Pd4AgAu2 in C2 (Imm2 order) was studied in PBEsol, where its density of states within about 0.4 eV of the Fermi level equals 1.067 states/eV per atom and its energy relative to the C2/c order equals 4.896 meV/atom. Within r2SCAN, orthorhombic Zr$_{3}$Se in No. 63 is found to have a bulk modulus of 117 GPa. Within PET-OMat-S (machine-learned potential), monoclinic Cu$_{2}$MgSiSSe$_{3}$ in No. 8 is found to have a formation energy of -0.57 eV per atom. Within r2SCAN, hexagonal BaCo$_{2}$H$_{6}$ in No. 191 is found to have a reflectance at 589 nm of 24.32 %, a refractive index at 589 nm of 1.300, an extinction coefficient at 589 nm of 1.258, a refractive index at 193 nm of 1.963 and an extinction coefficient at 193 nm of 1.035.